First-principles data

| Formula | Case | Functional | Remark | Result |
|---|---|---|---|---|
| c-Si | aluminum–platinum complex (AlSi–PtSi), charge 0, spin 1/2, about C1 symmetry, nucleus: Al with 3 Si at 2.43 to 2.45 Å and 1 Pt at 2.44 Å, part of the defect, 3.86 Å from the atom with the most spin | HSE06 | - | e²qQ/h of ²⁷Al 10.1 MHz; EFG asymmetry parameter η 0.14; net spin within the atom's Voronoi cell 0.020 electrons; s-projected spin magnetization within the atom's PAW sphere -0.002 electrons; net p-electron spin within the atom's projector augmented-wave sphere 0.001 electrons; atomic d spin population ρd (PAW sphere) 0.004 electrons |
| amorphous In-Zn oxide (In:Zn = 5:1) | O atom (neighbours In at 2.04 Å (which has 5 O), In at 2.05 Å (5 O), In at 2.09 Å (4 O); 2.63 Å from the defect) at interstitial H (charge -1; as H on metal; nearest metals In at 1.9 Å, In at 2.3 Å, Zn at 2.6 Å, Zn at 2.9 Å and In at 3.2 Å) | LAK on r2SCAN geometries | such values missed their lab check; a learned potential made the glass; usually not the lowest form at this charge | C_Q (e²qQ/h) of ¹⁷O 4.57 MHz; EFG asymmetry parameter η 0.20 |
| amorphous In-Ga mixed oxide with a molar In-to-Ga ratio of 1:2 | O atom (bonded to 1 In and 2 Ga at 1.86 to 2.14 Å), pristine structure from quench run 2 | r2SCAN with semicore states | such values missed their lab check; a learned potential made the glass | C_Q (e²qQ/h) of ¹⁷O 3.23 MHz |
| amorphous SiO₂ film surface with an areal OH density of 4.1/nm² | reaction O-H* + HfCp(NMe2)3 → O-Hf(C5H5)(NMe2)2* + HNMe2 (HfCp(NMe2)3 = (cyclopentadienyl)tris(dimethylamido)hafnium) at a full inhibitor layer of trimethoxy(phenyl)silane (bound by SiPh(OMe)3 + H* → SiC8H11O2* + CH4O; 2.1 per nm²), in-plane cell area 1.45 nm² | ωB97M-V//r2SCAN+rVV10 | not checked against measurements; one patch of a glass that a learned potential made; the slab has a lower form | ΔE_rxn (separated reactants → adsorbed products) -0.48 eV; reaction energy including product desorption, relative to the separated reactants -0.48 eV |
| neutral hydrolysis of the Si-O bond in the silicon oxynitride cluster model Si(NHSiH₃)₂(OH)-OSiH₃ in water | microsolvated by 3 additional waters, in pure water, associative channel | ωB97M-V/SMD//B3LYP-D4 | this method missed its lab check | ΔE‡_elec(gas) contribution to ΔG‡ (25 °C) 15.6 kJ mol⁻¹; contribution of implicit solvation to the free energy of activation at 25 °C -3.6 kJ mol⁻¹; zero-point vibrational energy (ZPVE) contribution to the Gibbs energy of activation at 25 °C 17.6 kJ mol⁻¹; thermal enthalpy part of the Gibbs energy barrier at 25 °C -8.7 kJ mol⁻¹; ΔG‡ − ΔH‡ at 25 °C (entropic term, −TΔS‡) 66.2 kJ mol⁻¹ |
| CHC* on Ni/Si-terminated NiSi(111) | slab cell with a surface area of 1.16 nm² | RPBE//rev-vdW-DF2 | not checked against measurements; the surface itself rearranges | mean formation energy per adsorbate at 2.6 per nm², against CH₄(g) and H₂(g) 3.49 eV; mean formation energy per adsorbate at 4.3 per nm², against CH₄(g) and H₂(g) 3.66 eV; mean formation energy per adsorbate at 5.2 per nm², against CH₄(g) and H₂(g) 3.81 eV; mean formation energy per adsorbate at 6.0 per nm², against CH₄(g) and H₂(g) 3.90 eV; mean formation energy per adsorbate at 6.9 per nm², against CH₄(g) and H₂(g) 4.05 eV; mean formation energy per adsorbate at 9.5 per nm², against CH₄(g) and H₂(g) 4.34 eV |
| H₃O⁺-promoted hydrolysis of the Si–O bond in the Sn silicate model cluster Si(OH)₃-OSn(OH)₃ in water | 1 M etchant, 3 more waters treated explicitly, associative channel | B3LYP-D4/C-PCM | this method missed its lab check; the metal has fewer neighbors than in many solids, so may react far more easily than its film; the metal may hold too few waters; forms with a further bridge, which can be much lower, were left out | Gibbs free energy rise ΔG (25 °C, between the two barrier-defining points of ωB97M-V) 80.3 kJ mol⁻¹ |
| V_Si defect near SiO₂-covered Si(001) (model 3) | site with 4 bonded Si neighbours, 3.3 Å into Si from interface 2 | HSE06 | one site in one model; a metastable level; the defect moves or rebonds away from this site; a nearby site is lower; a lower state of another sort isn't counted; includes a wider rearrangement of the stack; this method missed its lab check; includes rebonding | E − Ev of Si for the vertical +1 → 0 transition 0.65 eV; total mass-weighted displacement, +1/0 9.9 amu^½ Å |
| gas-phase dissociative ionization e⁻ + SeH(OtBu) → SeH + OtBu⁺ (rearranged) + 2 e⁻ | - | B2GP-PLYP-D3(BJ)//ωB97X-D3(BJ) | not checked against measurements | thermochemical onset at 0 K 8.03 eV |
| MoO(NH)Cl* → MoO(HCl)N* on the Mo/N-terminated β-Mo₂N(001) surface | - | harmonic transition-state theory on r2SCAN+rVV10//rev-vdW-DF2 | the same calculation in rev-vdW-DF2 missed its lab check on barriers | decadic logarithm of the forward rate coefficient in s⁻¹ at 200 °C -13.3; decadic logarithm of the forward rate coefficient in s⁻¹ at 300 °C -8.5; decadic logarithm of the forward rate coefficient in s⁻¹ at 400 °C -5.1; log10 of the reverse rate coefficient in s⁻¹ at 300 °C 9.1 |
| amorphous 1:3:6 indium-gallium-zinc oxide | Zn atom (bonded to 4 O; 3.79 Å from the defect) at an O vacancy holding one H (charge +1; as H on metal; the missing O was bonded to 1 In, 2 Ga and 1 Zn; nearest metals Ga at 1.8 Å, Zn at 1.9 Å, In at 2.6 Å, Ga at 2.9 Å and Ga at 3.3 Å) | HSE06 on r2SCAN geometries | such values missed their lab check; a learned potential made the glass; includes a lasting rearrangement of the glass | nuclear quadrupole coupling constant C_Q of ⁶⁷Zn 19.5 MHz |
| tetragonal perovskite TiPbO₃ | arsenic-on-lead substitution (AsPb) | r²SCAN | - | Q_Bader(As), q = +1 1.80 e |